c-BN, V_N-Si_B pair, charge -1, spin 1/2, about C1 symmetry, nucleus: B with 3 N at 1.54 to 1.56 Å and 1 Si at 2.14 Å, with the most spin by r2SCAN on HSE06 geometries -> quadrupole coupling eQVzz/h of ¹¹B 0.44 MHz, net spin on the atom (in its Voronoi cell) 0.380 electrons